{"formula": "Ba4SrAl5Ge", "sg": "P-6m2", "xc": "r2SCAN", "closest Al–Al contact distance [angstrom]": 2.69, "distance between the nearest barium and aluminum atoms [angstrom]": 3.43, "distance between the nearest strontium and germanium atoms [angstrom]": 3.43}
{"formula": "monoclinic Mg3MnSe4", "sg": "P2/c", "xc": "r2SCAN", "distance between the nearest manganese and selenium atoms [angstrom]": 2.72, "distance between the nearest magnesium and selenium atoms [angstrom]": 2.73}